First-principles data

At the r²SCAN+rVV10 level, Hf0.5Zr0.5O2, polar orthorhombic Pca21 structure, O sublattice 1.56% vacant with no charge compensation ((001) film at -2% biaxial strain, one quasi-random Hf16Zr16O63 cell, uniform polarization reversal through the tetragonal structure) (remark: not checked against measurements) shows a ferroelectric switching barrier of 63.1 meV per formula unit, an energy of the polarization-reversed state with respect to the starting state, for a fixed dopant arrangement of -0.1 meV per formula unit and a Psp (half the switching charge along c) of 60.9 μC cm⁻².
At the r2SCAN level, an In atom (bonded to 5 O at 2.07 to 2.21 Å) in amorphous InGaZnO4 of low density (5.24 g/cm³) (defect-free, quenched sample 2) (remark: such values missed their lab check, which had only other elements; a learned potential made the glass) shows a ¹¹⁵In C_Q of -101 MHz and a ηQ of 0.34.
At the optB88-vdW//r²SCAN+rVV10 level, MoOCl4 adsorbed on a full inhibitor layer of aniline (bound by aniline → C6H6N* + ½ H2; 2.6 per nm²) on clean molybdenum (110) surface (1.54 nm² cell) (remark: not checked against measurements; the adsorbed precursor is ionized, so this holds only at about one per cell) shows a non-dissociative adsorption energy (negative if bound) of -2.47 eV.
At the PBE0-D3(BJ)//ωB97X-D3(BJ) level, the gas-phase dissociative ionization e⁻ + C3F8 → i-C3F7 + F⁺ + 2 e⁻ (parent molecule: octafluoropropane) shows a thermodynamic threshold (T = 0 K) of 22.23 eV.